Computed values

According to MACE-MPA-0 (machine-learned potential), Zr₂SiN₄ [Imma, no. 74] has a formation energy of -1.1 eV/atom.
According to PBE+D3(BJ), ordered NbWS₀.₅Se₃.₅ [Pm, no. 6] ((001)-plane biaxial strain: +1%) has a lattice constant a of 5.835 Å, a lattice constant b of 3.372 Å, a lattice constant c of 12.49 Å, a density of 7.688 g/cm³, a mean distance to the nearest neighbour of 2.518 Å and a shortest distance from Se to its first shell of neighbours of 2.534 Å.